Simulation summary

| formula | symmetry | case | functional | remark | result |
|---|---|---|---|---|---|
| Rh2NbTi (213) surface | #139 | - | r2SCAN meta-GGA | - | surface energy 2.22 J/m2 |
| GaCdPS | #160 | - | the study of doping limits (r2SCAN+rVV10, against HSE06's band edges) | - | p-type doping limit above the valence-band top 0.44 eV; n-type doping limit below the conduction-band bottom -0.01 eV; lower doping limit -0.01 eV |
| HfCs2I4Br2 | #44 | gap: G0W0 | the Bethe-Salpeter equation (on r2SCAN's bands) | - | binding energy of the lowest singlet exciton by the Bethe-Salpeter equation 0.912 eV; height of the first bright exciton above the lowest singlet 82 meV; separation of the lowest singlet from the first that isn't dark 0.000 meV; total oscillator strength of the first bright exciton 0.16 per nm³; best-polarised oscillator strength of the first bright exciton 0.5 per nm³; height of the lowest singlet exciton above the lowest triplet 158.6 meV |
| Ga2Cu2Ca5As4S2 | #160 | - | r2SCAN meta-GGA | - | electronic permittivity by r2SCAN 10.04 |
| MnCoTe2 (02-21) surface | #164 | - | r2SCAN meta-GGA | - | surface energy 0.46 J/m2 |
| La4MgBi2 | I-42d | - | r2SCAN meta-GGA | - | density 6.79 g/cm³; energy above competing phases 135 meV/atom; cohesive energy 3.82 eV/atom; states at Fermi level 0.95 per eV per atom |
| GdCuGe24Si32P5H | P1 | - | r2SCAN meta-GGA | the magnetic order is undecided | largest atomic moment 6.83 μB |
| MnBiO5 | #15 | - | r2SCAN+rVV10 | - | volume 14.2 Å³/atom |
| BaSr2Sc6Zr6Sb6S3 | Immm | - | DFT (PBEsol) | - | volume 23.6 Å³/atom |
| Zr6Sc3C8 | #162 | - | r2SCAN meta-GGA | - | bulk modulus 171 GPa |
| ordered Ge0.875Si0.125 | #215 | - | HSE06 hybrid DFT | - | theoretical least direct gap 1.13 eV; theoretical band gap with spin-orbit coupling 0.74 eV |
| Ta2Zr3Hf3O6N2S8 | #1 | - | HSE06 hybrid DFT | - | theoretical band gap 3.10 eV |
| Al2ZnP4H4 | #82 | - | HSEsol | - | volume 16.3 Å³/atom |
| AlInRbCsSe4 | #125 | - | r2SCAN+rVV10 | - | shear modulus 15 GPa; Young's modulus 39 GPa |
| Li3PtOHS2 | #71 | - | r2SCAN meta-GGA | - | formation energy -1.22 eV/atom |
| CuYS2 | #62 | - | HSE06 with spin-orbit coupling | - | narrowing of HSE06's band gap by spin-orbit coupling 0.01 eV |